Calculated properties

PtBi2 (P31m), neutral Bi vacancy (site 1 of 3), 27-atom cell
functional: r²SCAN
mean radial displacement of the defect's first coordination shell (positive outward): -0.088 Å
displacement d_max of the most displaced host atom: 0.135 Å

Sr₃AsBr₃ (Pm3̄m)
functional: r²SCAN
volumetric mass density: 3.915 g cm⁻³
⟨dNN⟩: 3.128 Å
a: 6.257 Å
average distance between Sr and its 6 nearest neighbours: 3.128 Å